Relaxed structures from a DFT study of the W vacancy on Si-terminated C11b WSi2(101)

They can include metastable forms and reference structures, such as a clean host or a free molecule. Learned potentials proposed many of the starting structures, and made any amorphous part.

A slab (Si56W23), relaxed in r2SCAN with the first 32 atoms held:
79
Lattice="6.4228 -8.4386 0 6.4228 8.4386 0 0 0 24" pbc="T T F"
Si 3.211 -2.356 6.5
Si 6.423 -2.356 6.5
Si 9.634 -2.356 6.5
Si 1.606 1.864 6.5
Si 4.817 1.864 6.5
Si 8.028 1.864 6.5
Si 11.24 1.864 6.5
Si 6.423 6.083 6.5
Si 6.423 -8.411 7.481
Si 4.817 -4.191 7.481
Si 8.028 -4.191 7.481
Si 3.211 0.028 7.481
Si 6.423 0.028 7.481
Si 9.634 0.028 7.481
Si 4.817 4.247 7.481
Si 8.028 4.247 7.481
W 6.423 -5.994 8.475
W 1.606 -1.775 8.475
W 4.817 -1.775 8.475
W 8.028 -1.775 8.475
W 11.24 -1.775 8.475
W 3.211 2.444 8.475
W 6.423 2.444 8.475
W 9.634 2.444 8.475
Si 3.211 -3.578 9.47
Si 6.423 -3.578 9.47
Si 9.634 -3.578 9.47
Si 1.606 0.641 9.47
Si 4.817 0.641 9.47
Si 8.028 0.641 9.47
Si 11.24 0.641 9.47
Si 6.423 4.861 9.47
Si 4.827 -5.386 10.444
Si 8.019 -5.386 10.444
Si 3.226 -1.172 10.421
Si 6.423 -1.167 10.441
Si 9.619 -1.172 10.421
Si 4.821 3.039 10.437
Si 8.025 3.039 10.436
Si 6.423 7.271 10.435
W 4.823 -2.984 11.434
W 8.022 -2.984 11.434
W 3.202 1.248 11.431
W 6.423 1.235 11.434
W 9.644 1.248 11.431
W 6.423 -7.214 11.514
W 4.843 5.467 11.459
W 8.003 5.467 11.459
Si 1.676 -0.56 12.378
Si 11.17 -0.56 12.378
Si 6.423 3.62 12.446
Si 3.236 3.652 12.444
Si 9.61 3.652 12.444
Si 4.815 -0.55 12.455
Si 8.03 -0.55 12.455
Si 6.423 -4.791 12.559
Si 3.212 -2.366 13.328
Si 9.634 -2.366 13.328
Si 6.423 -2.38 13.424
Si 1.646 1.925 13.44
Si 11.2 1.924 13.44
Si 4.775 1.831 13.501
Si 8.071 1.83 13.5
Si 6.423 6.007 13.506
Si 6.423 -8.424 14.142
W 4.74 -4.098 14.342
W 8.106 -4.098 14.342
W 6.423 0.05 14.347
W 3.161 0.045 14.355
W 9.685 0.045 14.355
W 4.808 4.229 14.359
W 8.037 4.229 14.359
Si 3.152 2.463 15.345
Si 6.423 2.472 15.303
Si 9.693 2.463 15.345
Si 4.965 -1.713 15.363
Si 7.88 -1.713 15.363
Si 2.607 -2.239 15.6
Si 10.239 -2.239 15.6

A slab (Si56W23), relaxed in r2SCAN with the first 32 atoms held:
79
Lattice="6.4228 -8.4386 0 6.4228 8.4386 0 0 0 24" pbc="T T F"
Si 3.211 -2.356 6.5
Si 6.423 -2.356 6.5
Si 9.634 -2.356 6.5
Si 1.606 1.864 6.5
Si 4.817 1.864 6.5
Si 8.028 1.864 6.5
Si 11.24 1.864 6.5
Si 6.423 6.083 6.5
Si 6.423 -8.411 7.481
Si 4.817 -4.191 7.481
Si 8.028 -4.191 7.481
Si 3.211 0.028 7.481
Si 6.423 0.028 7.481
Si 9.634 0.028 7.481
Si 4.817 4.247 7.481
Si 8.028 4.247 7.481
W 6.423 -5.994 8.475
W 1.606 -1.775 8.475
W 4.817 -1.775 8.475
W 8.028 -1.775 8.475
W 11.24 -1.775 8.475
W 3.211 2.444 8.475
W 6.423 2.444 8.475
W 9.634 2.444 8.475
Si 3.211 -3.578 9.47
Si 6.423 -3.578 9.47
Si 9.634 -3.578 9.47
Si 1.606 0.641 9.47
Si 4.817 0.641 9.47
Si 8.028 0.641 9.47
Si 11.24 0.641 9.47
Si 6.423 4.861 9.47
Si 4.818 -5.383 10.435
Si 8.028 -5.391 10.438
Si 3.216 -1.178 10.447
Si 6.42 -1.172 10.436
Si 9.621 -1.174 10.413
Si 4.821 3.046 10.435
Si 8.023 3.049 10.436
Si 6.432 7.273 10.442
W 4.814 -2.989 11.44
W 8.027 -2.988 11.429
W 3.213 1.244 11.428
W 6.416 1.235 11.431
W 9.639 1.242 11.417
W 6.422 -7.215 11.504
W 4.843 5.467 11.457
W 8.001 5.484 11.47
Si 1.679 -0.557 12.445
Si 4.822 -0.587 12.447
Si 8.023 -0.563 12.443
Si 11.171 -0.563 12.366
Si 3.23 3.647 12.447
Si 6.441 3.635 12.441
Si 9.613 3.673 12.434
Si 6.431 -4.778 12.468
Si 9.64 -2.364 13.312
Si 1.666 1.873 13.434
Si 11.149 1.919 13.383
Si 6.407 -2.394 13.452
Si 4.818 1.84 13.454
Si 8.04 1.824 13.471
Si 6.445 6.011 13.539
Si 3.134 -2.377 13.576
Si 12.697 0.172 14.216
W 6.428 0.037 14.336
W 9.665 0.039 14.324
W 3.281 0.094 14.321
W 8.028 4.162 14.336
W 4.81 -4.175 14.363
W 8.056 -4.157 14.368
W 4.811 4.25 14.371
Si 4.787 -1.729 15.316
Si 6.401 2.439 15.327
Si 9.628 2.429 15.321
Si 7.882 -1.698 15.365
Si 3.235 2.429 15.356
Si 6.453 -5.692 15.451
Si 10.253 -2.202 15.575

A slab (Si56W23), relaxed in r2SCAN with the first 32 atoms held:
79
Lattice="6.4228 -8.4386 0 6.4228 8.4386 0 0 0 24" pbc="T T F"
Si 3.211 -2.356 6.5
Si 6.423 -2.356 6.5
Si 9.634 -2.356 6.5
Si 1.606 1.864 6.5
Si 4.817 1.864 6.5
Si 8.028 1.864 6.5
Si 11.24 1.864 6.5
Si 6.423 6.083 6.5
Si 6.423 -8.411 7.481
Si 4.817 -4.191 7.481
Si 8.028 -4.191 7.481
Si 3.211 0.028 7.481
Si 6.423 0.028 7.481
Si 9.634 0.028 7.481
Si 4.817 4.247 7.481
Si 8.028 4.247 7.481
W 6.423 -5.994 8.475
W 1.606 -1.775 8.475
W 4.817 -1.775 8.475
W 8.028 -1.775 8.475
W 11.24 -1.775 8.475
W 3.211 2.444 8.475
W 6.423 2.444 8.475
W 9.634 2.444 8.475
Si 3.211 -3.578 9.47
Si 6.423 -3.578 9.47
Si 9.634 -3.578 9.47
Si 1.606 0.641 9.47
Si 4.817 0.641 9.47
Si 8.028 0.641 9.47
Si 11.24 0.641 9.47
Si 6.423 4.861 9.47
Si 6.423 -1.169 10.435
Si 4.81 3.045 10.437
Si 8.036 3.045 10.437
Si 6.423 7.279 10.436
Si 4.817 -5.388 10.455
Si 8.029 -5.389 10.456
Si 3.205 -1.168 10.453
Si 9.64 -1.168 10.453
W 6.423 -7.2 11.448
W 4.815 -2.979 11.428
W 8.03 -2.979 11.428
W 3.217 1.242 11.423
W 6.423 1.234 11.433
W 9.629 1.242 11.423
W 4.824 5.461 11.435
W 8.021 5.461 11.435
Si 4.807 -0.566 12.436
Si 8.039 -0.566 12.437
Si 6.423 3.629 12.426
Si 6.423 -4.771 12.46
Si 1.603 -0.526 12.463
Si 11.243 -0.526 12.464
Si 3.183 3.637 12.462
Si 9.662 3.638 12.462
Si 6.423 -2.363 13.438
Si 4.813 1.858 13.442
Si 8.033 1.858 13.443
Si 6.423 6.003 13.355
Si 3.184 -2.366 13.5
Si 9.661 -2.366 13.5
Si 1.436 1.752 13.584
Si 11.403 1.755 13.577
W 3.226 0.093 14.322
W 6.422 0.076 14.333
W 9.62 0.093 14.323
W 4.852 4.293 14.309
W 7.993 4.293 14.309
W 4.81 -4.118 14.358
W 8.035 -4.117 14.358
Si 1.29 -1.425 15.126
Si 11.553 -1.429 15.126
Si 3.204 2.507 15.234
Si 9.641 2.506 15.237
Si 4.824 -1.693 15.275
Si 8.021 -1.692 15.275
Si 6.422 2.508 15.278
Si 6.422 -5.711 15.377

A slab (Si56W23), relaxed in r2SCAN with the first 32 atoms held:
79
Lattice="6.4228 -8.4386 0 6.4228 8.4386 0 0 0 24" pbc="T T F"
Si 3.211 -2.356 6.5
Si 6.423 -2.356 6.5
Si 9.634 -2.356 6.5
Si 1.606 1.864 6.5
Si 4.817 1.864 6.5
Si 8.028 1.864 6.5
Si 11.24 1.864 6.5
Si 6.423 6.083 6.5
Si 6.423 -8.411 7.481
Si 4.817 -4.191 7.481
Si 8.028 -4.191 7.481
Si 3.211 0.028 7.481
Si 6.423 0.028 7.481
Si 9.634 0.028 7.481
Si 4.817 4.247 7.481
Si 8.028 4.247 7.481
W 6.423 -5.994 8.475
W 1.606 -1.775 8.475
W 4.817 -1.775 8.475
W 8.028 -1.775 8.475
W 11.24 -1.775 8.475
W 3.211 2.444 8.475
W 6.423 2.444 8.475
W 9.634 2.444 8.475
Si 3.211 -3.578 9.47
Si 6.423 -3.578 9.47
Si 9.634 -3.578 9.47
Si 1.606 0.641 9.47
Si 4.817 0.641 9.47
Si 8.028 0.641 9.47
Si 11.24 0.641 9.47
Si 6.423 4.861 9.47
Si 4.817 -5.389 10.448
Si 8.019 -5.392 10.447
Si 3.211 -1.161 10.428
Si 4.827 3.047 10.447
Si 8.029 3.049 10.448
Si 6.45 -1.16 10.455
Si 9.634 -1.159 10.455
Si 6.396 7.278 10.455
W 6.427 -7.194 11.421
W 4.81 -2.981 11.421
W 3.211 1.243 11.432
W 6.419 1.245 11.421
W 9.634 1.252 11.426
W 8.036 5.457 11.421
W 8.045 -2.985 11.45
W 4.801 5.454 11.451
Si 1.6 -0.551 12.425
Si 4.823 -0.551 12.425
Si 6.395 -4.818 12.459
Si 6.45 3.621 12.459
Si 3.211 3.656 12.456
Si 9.634 3.652 12.459
Si 8.129 -0.536 12.571
Si 11.139 -0.536 12.571
Si 6.412 -2.363 13.318
Si 6.433 6.076 13.318
Si 3.211 -2.38 13.414
Si 1.595 1.847 13.448
Si 4.827 1.847 13.448
Si 9.634 -2.376 13.491
Si 8.161 1.743 13.552
Si 11.107 1.743 13.552
W 6.458 -8.384 14.335
W 3.212 0.057 14.333
W 6.388 0.055 14.335
W 7.999 -4.16 14.356
W 4.827 -4.13 14.367
W 4.847 4.278 14.355
W 8.018 4.309 14.367
Si 6.405 -5.967 15.265
Si 1.695 -1.717 15.317
Si 4.729 -1.717 15.317
Si 3.212 2.508 15.274
Si 6.44 2.471 15.265
Si 9.634 2.704 15.358
Si 7.315 -2.012 15.482
Si 5.533 6.424 15.483

A slab (Si56W23), relaxed in r2SCAN with the first 32 atoms held:
79
Lattice="6.4228 -8.4386 0 6.4228 8.4386 0 0 0 24" pbc="T T F"
Si 3.211 -2.356 6.5
Si 6.423 -2.356 6.5
Si 9.634 -2.356 6.5
Si 1.606 1.864 6.5
Si 4.817 1.864 6.5
Si 8.028 1.864 6.5
Si 11.24 1.864 6.5
Si 6.423 6.083 6.5
Si 6.423 -8.411 7.481
Si 4.817 -4.191 7.481
Si 8.028 -4.191 7.481
Si 3.211 0.028 7.481
Si 6.423 0.028 7.481
Si 9.634 0.028 7.481
Si 4.817 4.247 7.481
Si 8.028 4.247 7.481
W 6.423 -5.994 8.475
W 1.606 -1.775 8.475
W 4.817 -1.775 8.475
W 8.028 -1.775 8.475
W 11.24 -1.775 8.475
W 3.211 2.444 8.475
W 6.423 2.444 8.475
W 9.634 2.444 8.475
Si 3.211 -3.578 9.47
Si 6.423 -3.578 9.47
Si 9.634 -3.578 9.47
Si 1.606 0.641 9.47
Si 4.817 0.641 9.47
Si 8.028 0.641 9.47
Si 11.24 0.641 9.47
Si 6.423 4.861 9.47
Si 4.811 -5.38 10.444
Si 8.033 -5.378 10.434
Si 6.418 -1.174 10.435
Si 9.634 -1.173 10.446
Si 4.817 3.044 10.432
Si 8.032 3.047 10.442
Si 6.428 7.281 10.44
Si 3.201 -1.17 10.461
W 6.424 -7.181 11.42
W 4.798 -2.978 11.443
W 8.033 -2.98 11.425
W 3.211 1.24 11.431
W 6.421 1.229 11.424
W 9.635 1.238 11.424
W 4.836 5.465 11.439
W 8.002 5.483 11.476
Si 6.42 -4.765 12.441
Si 4.809 -0.58 12.443
Si 8.022 -0.581 12.424
Si 11.269 -0.542 12.428
Si 6.426 3.625 12.42
Si 3.223 3.652 12.43
Si 1.612 -0.524 12.468
Si 9.647 3.65 12.461
Si 6.412 -2.381 13.448
Si 11.28 1.831 13.431
Si 1.548 1.871 13.41
Si 8.018 1.852 13.442
Si 9.687 -2.362 13.491
Si 4.812 1.839 13.452
Si 6.406 6.008 13.467
Si 3.144 -2.369 13.575
W 8.062 -4.122 14.325
W 6.413 0.056 14.339
W 9.596 0.09 14.294
W 4.845 4.214 14.303
W 8.01 4.187 14.31
W 4.844 -4.196 14.376
W 3.206 0.122 14.362
Si 11.826 -0.782 14.899
Si 4.838 -1.716 15.296
Si 8.007 -1.701 15.267
Si 9.644 2.444 15.286
Si 3.24 2.537 15.254
Si 6.417 2.461 15.33
Si 0.958 0.457 15.429
Si 6.559 -5.715 15.48

A slab (Si56W23), relaxed in r2SCAN with the first 32 atoms held:
79
Lattice="6.4228 -8.4386 0 6.4228 8.4386 0 0 0 24" pbc="T T F"
Si 3.211 -2.356 6.5
Si 6.423 -2.356 6.5
Si 9.634 -2.356 6.5
Si 1.606 1.864 6.5
Si 4.817 1.864 6.5
Si 8.028 1.864 6.5
Si 11.24 1.864 6.5
Si 6.423 6.083 6.5
Si 6.423 -8.411 7.481
Si 4.817 -4.191 7.481
Si 8.028 -4.191 7.481
Si 3.211 0.028 7.481
Si 6.423 0.028 7.481
Si 9.634 0.028 7.481
Si 4.817 4.247 7.481
Si 8.028 4.247 7.481
W 6.423 -5.994 8.475
W 1.606 -1.775 8.475
W 4.817 -1.775 8.475
W 8.028 -1.775 8.475
W 11.24 -1.775 8.475
W 3.211 2.444 8.475
W 6.423 2.444 8.475
W 9.634 2.444 8.475
Si 3.211 -3.578 9.47
Si 6.423 -3.578 9.47
Si 9.634 -3.578 9.47
Si 1.606 0.641 9.47
Si 4.817 0.641 9.47
Si 8.028 0.641 9.47
Si 11.24 0.641 9.47
Si 6.423 4.861 9.47
Si 4.82 -5.377 10.444
Si 8.03 -5.391 10.448
Si 9.622 -1.167 10.438
Si 4.813 3.036 10.435
Si 8.028 3.066 10.44
Si 6.433 7.27 10.443
Si 3.204 -1.174 10.456
Si 6.438 -1.173 10.461
W 6.425 -7.198 11.435
W 4.841 -2.982 11.44
W 3.222 1.229 11.412
W 6.434 1.244 11.431
W 9.611 1.261 11.41
W 4.807 5.455 11.433
W 8.06 -2.953 11.481
W 8.006 5.477 11.462
Si 11.219 -0.544 12.329
Si 4.833 -0.574 12.443
Si 3.198 3.601 12.437
Si 6.398 3.656 12.42
Si 6.396 -4.823 12.494
Si 1.584 -0.53 12.503
Si 8.046 -0.522 12.47
Si 9.648 3.654 12.481
Si 3.281 -2.391 13.398
Si 1.593 1.79 13.422
Si 4.848 1.822 13.448
Si 11.198 1.77 13.409
Si 8.054 1.88 13.368
Si 9.644 -2.457 13.492
Si 6.497 -2.396 13.546
Si 6.332 6.083 13.492
W 8.033 -4.309 14.34
W 3.246 0.033 14.344
W 4.802 4.201 14.323
W 7.962 4.363 14.343
W 4.81 -4.206 14.408
W 6.488 0.099 14.368
Si 11.102 -0.914 14.704
Si 1.955 -1.809 15.328
Si 4.901 -1.728 15.327
Si 3.244 2.412 15.327
Si 6.401 2.503 15.306
Si 8.68 0.381 15.454
Si 6.545 -5.785 15.585
W 10.941 1.328 15.77
Si 9.357 3.051 15.765

A slab (Si56W23), relaxed in r2SCAN with the first 32 atoms held:
79
Lattice="6.4228 -8.4386 0 6.4228 8.4386 0 0 0 24" pbc="T T F"
Si 3.211 -2.356 6.5
Si 6.423 -2.356 6.5
Si 9.634 -2.356 6.5
Si 1.606 1.864 6.5
Si 4.817 1.864 6.5
Si 8.028 1.864 6.5
Si 11.24 1.864 6.5
Si 6.423 6.083 6.5
Si 6.423 -8.411 7.481
Si 4.817 -4.191 7.481
Si 8.028 -4.191 7.481
Si 3.211 0.028 7.481
Si 6.423 0.028 7.481
Si 9.634 0.028 7.481
Si 4.817 4.247 7.481
Si 8.028 4.247 7.481
W 6.423 -5.994 8.475
W 1.606 -1.775 8.475
W 4.817 -1.775 8.475
W 8.028 -1.775 8.475
W 11.24 -1.775 8.475
W 3.211 2.444 8.475
W 6.423 2.444 8.475
W 9.634 2.444 8.475
Si 3.211 -3.578 9.47
Si 6.423 -3.578 9.47
Si 9.634 -3.578 9.47
Si 1.606 0.641 9.47
Si 4.817 0.641 9.47
Si 8.028 0.641 9.47
Si 11.24 0.641 9.47
Si 6.423 4.861 9.47
Si 4.823 -5.383 10.444
Si 8.019 -5.396 10.445
Si 3.218 -1.169 10.433
Si 9.639 -1.157 10.45
Si 4.823 3.044 10.438
Si 8.028 3.058 10.433
Si 6.449 -1.17 10.47
Si 6.391 7.282 10.454
W 6.423 -7.194 11.415
W 4.826 -2.979 11.441
W 8.039 -2.976 11.444
W 3.223 1.235 11.431
W 6.428 1.242 11.442
W 9.63 1.261 11.431
W 4.788 5.452 11.44
W 8.028 5.462 11.42
Si 4.829 -0.579 12.43
Si 1.608 -0.547 12.422
Si 3.193 3.649 12.429
Si 6.4 3.651 12.431
Si 6.413 -4.802 12.455
Si 8.109 -0.563 12.542
Si 9.644 3.673 12.451
Si 11.07 -0.528 12.637
Si 6.393 6.129 13.265
Si 3.231 -2.378 13.429
Si 1.6 1.84 13.438
Si 11.224 1.806 13.445
Si 8.082 1.892 13.373
Si 6.491 -2.381 13.519
Si 9.622 -2.389 13.482
Si 4.833 1.836 13.452
W 6.457 -8.383 14.324
W 8.04 -4.259 14.322
W 3.221 0.052 14.334
W 7.974 4.35 14.327
W 4.803 -4.188 14.378
W 6.419 0.099 14.353
W 4.83 4.263 14.36
Si 6.437 -5.995 15.284
Si 1.758 -1.693 15.338
Si 4.835 -1.732 15.281
Si 3.224 2.462 15.307
Si 6.402 2.533 15.287
Si 9.53 2.86 15.538
Si 5.783 6.28 15.527
Si 8.356 0.814 15.633

A slab (Si56W23), relaxed in r2SCAN with the first 32 atoms held:
79
Lattice="6.4228 -8.4386 0 6.4228 8.4386 0 0 0 24" pbc="T T F"
Si 3.211 -2.356 6.5
Si 6.423 -2.356 6.5
Si 9.634 -2.356 6.5
Si 1.606 1.864 6.5
Si 4.817 1.864 6.5
Si 8.028 1.864 6.5
Si 11.24 1.864 6.5
Si 6.423 6.083 6.5
Si 6.423 -8.411 7.481
Si 4.817 -4.191 7.481
Si 8.028 -4.191 7.481
Si 3.211 0.028 7.481
Si 6.423 0.028 7.481
Si 9.634 0.028 7.481
Si 4.817 4.247 7.481
Si 8.028 4.247 7.481
W 6.423 -5.994 8.475
W 1.606 -1.775 8.475
W 4.817 -1.775 8.475
W 8.028 -1.775 8.475
W 11.24 -1.775 8.475
W 3.211 2.444 8.475
W 6.423 2.444 8.475
W 9.634 2.444 8.475
Si 3.211 -3.578 9.47
Si 6.423 -3.578 9.47
Si 9.634 -3.578 9.47
Si 1.606 0.641 9.47
Si 4.817 0.641 9.47
Si 8.028 0.641 9.47
Si 11.24 0.641 9.47
Si 6.423 4.861 9.47
Si 4.817 -5.384 10.426
Si 3.207 -1.174 10.443
Si 6.427 -1.174 10.443
Si 9.638 -1.166 10.44
Si 6.419 7.272 10.44
Si 8.057 -5.386 10.459
Si 4.817 3.056 10.451
Si 8 3.053 10.459
W 6.417 -7.204 11.421
W 4.817 -2.976 11.428
W 8.025 -2.972 11.427
W 9.639 1.235 11.421
W 8.032 5.466 11.427
W 3.226 1.242 11.45
W 6.408 1.242 11.45
W 4.817 5.469 11.466
Si 6.442 -4.77 12.422
Si 1.624 -0.579 12.429
Si 8.01 -0.579 12.429
Si 9.615 3.669 12.423
Si 4.817 -0.557 12.452
Si 11.24 -0.591 12.518
Si 3.324 3.68 12.587
Si 6.31 3.68 12.587
Si 9.612 -2.387 13.418
Si 1.571 1.829 13.377
Si 8.063 1.829 13.378
Si 11.24 1.851 13.359
Si 6.445 6.051 13.418
Si 3.204 -2.369 13.453
Si 6.43 -2.369 13.453
Si 4.817 1.853 13.49
W 4.817 -4.146 14.319
W 6.441 -8.351 14.357
W 8.011 -4.168 14.352
W 3.193 0.067 14.355
W 6.441 0.067 14.355
W 9.616 0.088 14.357
W 8.046 4.271 14.353
Si 6.342 -5.907 15.267
Si 1.589 -1.752 15.283
Si 8.045 -1.752 15.283
Si 4.817 -1.713 15.288
Si 9.715 2.531 15.267
Si 2.782 2.337 15.382
Si 6.85 2.338 15.381
Si 11.24 0.54 16.164

A slab (Si56W23), relaxed in r2SCAN with the first 32 atoms held:
79
Lattice="6.4228 -8.4386 0 6.4228 8.4386 0 0 0 24" pbc="T T F"
Si 3.211 -2.356 6.5
Si 6.423 -2.356 6.5
Si 9.634 -2.356 6.5
Si 1.606 1.864 6.5
Si 4.817 1.864 6.5
Si 8.028 1.864 6.5
Si 11.24 1.864 6.5
Si 6.423 6.083 6.5
Si 6.423 -8.411 7.481
Si 4.817 -4.191 7.481
Si 8.028 -4.191 7.481
Si 3.211 0.028 7.481
Si 6.423 0.028 7.481
Si 9.634 0.028 7.481
Si 4.817 4.247 7.481
Si 8.028 4.247 7.481
W 6.423 -5.994 8.475
W 1.606 -1.775 8.475
W 4.817 -1.775 8.475
W 8.028 -1.775 8.475
W 11.24 -1.775 8.475
W 3.211 2.444 8.475
W 6.423 2.444 8.475
W 9.634 2.444 8.475
Si 3.211 -3.578 9.47
Si 6.423 -3.578 9.47
Si 9.634 -3.578 9.47
Si 1.606 0.641 9.47
Si 4.817 0.641 9.47
Si 8.028 0.641 9.47
Si 11.24 0.641 9.47
Si 6.423 4.861 9.47
Si 4.817 -5.389 10.448
Si 8.028 -5.389 10.448
Si 6.423 -1.162 10.428
Si 4.807 3.047 10.447
Si 8.038 3.047 10.447
Si 3.184 -1.16 10.455
Si 9.661 -1.161 10.455
Si 6.423 7.279 10.455
W 6.423 -7.187 11.426
W 4.824 -2.981 11.421
W 8.021 -2.981 11.421
W 3.216 1.245 11.421
W 6.423 1.243 11.432
W 9.63 1.245 11.421
W 4.834 5.454 11.451
W 8.012 5.454 11.45
Si 4.811 -0.551 12.425
Si 8.034 -0.552 12.425
Si 6.423 -4.787 12.459
Si 3.184 3.621 12.459
Si 9.661 3.621 12.459
Si 6.423 3.656 12.456
Si 1.505 -0.536 12.571
Si 11.34 -0.536 12.571
Si 3.222 -2.363 13.318
Si 9.624 -2.364 13.318
Si 6.423 -2.38 13.414
Si 4.807 1.847 13.448
Si 8.038 1.847 13.448
Si 6.423 6.062 13.491
Si 1.474 1.743 13.551
Si 11.371 1.743 13.55
W 3.246 0.055 14.335
W 6.423 0.057 14.333
W 9.6 0.055 14.335
W 4.806 -4.13 14.367
W 8.039 -4.13 14.367
W 4.787 4.279 14.356
W 8.058 4.278 14.355
Si 4.905 -1.717 15.317
Si 7.941 -1.717 15.316
Si 3.194 2.471 15.265
Si 6.423 2.508 15.274
Si 9.652 2.471 15.265
Si 6.422 -5.736 15.357
Si 2.32 -2.013 15.482
Si 10.528 -2.012 15.481

A slab (Si56W23), relaxed in r2SCAN with the first 32 atoms held:
79
Lattice="6.4228 -8.4386 0 6.4228 8.4386 0 0 0 24" pbc="T T F"
Si 3.211 -2.356 6.5
Si 6.423 -2.356 6.5
Si 9.634 -2.356 6.5
Si 1.606 1.864 6.5
Si 4.817 1.864 6.5
Si 8.028 1.864 6.5
Si 11.24 1.864 6.5
Si 6.423 6.083 6.5
Si 6.423 -8.411 7.481
Si 4.817 -4.191 7.481
Si 8.028 -4.191 7.481
Si 3.211 0.028 7.481
Si 6.423 0.028 7.481
Si 9.634 0.028 7.481
Si 4.817 4.247 7.481
Si 8.028 4.247 7.481
W 6.423 -5.994 8.475
W 1.606 -1.775 8.475
W 4.817 -1.775 8.475
W 8.028 -1.775 8.475
W 11.24 -1.775 8.475
W 3.211 2.444 8.475
W 6.423 2.444 8.475
W 9.634 2.444 8.475
Si 3.211 -3.578 9.47
Si 6.423 -3.578 9.47
Si 9.634 -3.578 9.47
Si 1.606 0.641 9.47
Si 4.817 0.641 9.47
Si 8.028 0.641 9.47
Si 11.24 0.641 9.47
Si 6.423 4.861 9.47
Si 4.812 -5.378 10.434
Si 8.034 -5.38 10.444
Si 3.211 -1.173 10.446
Si 6.428 -1.174 10.435
Si 4.814 3.047 10.442
Si 8.029 3.044 10.432
Si 6.417 7.281 10.44
Si 9.644 -1.17 10.461
W 6.421 -7.181 11.42
W 4.812 -2.98 11.425
W 8.047 -2.978 11.443
W 3.21 1.238 11.424
W 6.424 1.229 11.424
W 9.634 1.24 11.431
W 8.01 5.465 11.439
W 4.843 5.483 11.476
Si 6.425 -4.766 12.441
Si 4.824 -0.581 12.424
Si 8.037 -0.58 12.443
Si 1.577 -0.542 12.428
Si 6.42 3.625 12.42
Si 9.623 3.652 12.43
Si 11.234 -0.524 12.468
Si 3.199 3.65 12.461
Si 6.434 -2.381 13.448
Si 1.566 1.831 13.431
Si 4.827 1.852 13.442
Si 11.298 1.871 13.41
Si 3.158 -2.362 13.491
Si 8.033 1.839 13.452
Si 6.44 6.008 13.467
Si 9.702 -2.369 13.575
W 4.783 -4.122 14.325
W 3.25 0.09 14.294
W 6.433 0.056 14.339
W 4.836 4.187 14.31
W 8 4.214 14.303
W 8.002 -4.196 14.376
W 9.639 0.122 14.362
Si 1.02 -0.781 14.9
Si 4.839 -1.701 15.267
Si 8.007 -1.716 15.296
Si 3.202 2.444 15.286
Si 6.429 2.461 15.33
Si 9.605 2.536 15.255
Si 11.888 0.457 15.429
Si 6.287 -5.715 15.48

A slab (Si56W23), relaxed in r2SCAN with the first 32 atoms held:
79
Lattice="6.4228 -8.4386 0 6.4228 8.4386 0 0 0 24" pbc="T T F"
Si 3.211 -2.356 6.5
Si 6.423 -2.356 6.5
Si 9.634 -2.356 6.5
Si 1.606 1.864 6.5
Si 4.817 1.864 6.5
Si 8.028 1.864 6.5
Si 11.24 1.864 6.5
Si 6.423 6.083 6.5
Si 6.423 -8.411 7.481
Si 4.817 -4.191 7.481
Si 8.028 -4.191 7.481
Si 3.211 0.028 7.481
Si 6.423 0.028 7.481
Si 9.634 0.028 7.481
Si 4.817 4.247 7.481
Si 8.028 4.247 7.481
W 6.423 -5.994 8.475
W 1.606 -1.775 8.475
W 4.817 -1.775 8.475
W 8.028 -1.775 8.475
W 11.24 -1.775 8.475
W 3.211 2.444 8.475
W 6.423 2.444 8.475
W 9.634 2.444 8.475
Si 3.211 -3.578 9.47
Si 6.423 -3.578 9.47
Si 9.634 -3.578 9.47
Si 1.606 0.641 9.47
Si 4.817 0.641 9.47
Si 8.028 0.641 9.47
Si 11.24 0.641 9.47
Si 6.423 4.861 9.47
Si 4.807 -5.381 10.432
Si 3.213 -1.162 10.442
Si 6.428 -1.178 10.443
Si 4.824 3.06 10.444
Si 7.998 3.052 10.447
Si 6.405 7.274 10.438
Si 8.056 -5.374 10.454
Si 9.64 -1.171 10.473
W 6.417 -7.19 11.432
W 4.808 -2.971 11.429
W 8.025 -2.972 11.444
W 6.406 1.243 11.438
W 3.231 1.253 11.437
W 8.076 5.486 11.369
W 9.645 1.217 11.476
W 4.804 5.458 11.468
Si 6.415 -4.758 12.434
Si 4.798 -0.562 12.447
Si 8.005 -0.578 12.448
Si 1.631 -0.502 12.417
Si 9.611 3.674 12.422
Si 11.329 -0.545 12.521
Si 3.251 3.671 12.555
Si 6.16 3.564 12.67
Si 6.622 5.85 13.174
Si 1.57 1.836 13.312
Si 7.992 1.899 13.301
Si 6.392 -2.364 13.449
Si 11.258 1.897 13.407
Si 3.138 -2.361 13.52
Si 9.497 -2.376 13.514
Si 4.763 1.812 13.523
W 4.774 -4.138 14.332
W 8.031 4.243 14.335
W 7.951 -4.2 14.384
W 6.421 0.03 14.358
W 3.144 0.056 14.362
W 9.489 0.154 14.421
W 5.197 6.721 14.734
Si 1.249 -1.487 15.149
Si 4.781 -1.713 15.292
Si 9.679 2.53 15.295
Si 7.95 -1.798 15.359
Si 11.748 0.537 15.464
Si 2.492 2.188 15.466
Si 6.22 -5.723 15.557
Si 7.279 2.069 15.566
